[r2SCAN on HSE06 geometries] monoclinic hafnia, N_{i}–Ti_{Hf} complex, charge 0, spin 1/2, about C1 symmetry, nucleus: Hf with 7 O at 2.05 to 2.54 Å and 1 N at 2.45 Å, 2.45 Å from the atom with the most spin (remark: this charge is never the stable one): net spin within the atom's Voronoi cell = 0.018 electrons
[PBEsol on HSE06 geometries] 4H-silicon carbide, complex formed by a vanadium-for-Si substitution and antisite Si on the C sublattice, 4H polytype, charge 0, spin 1/2, on the quasi-cubic site of C and the quasi-cubic site of Si, about C1 symmetry, nucleus: Si with 3 Si at 2.18 to 2.19 Å and 1 V at 2.28 Å, part of the defect, 2.28 Å from the atom with the most spin: net spin within the atom's Voronoi cell = 0.002 electrons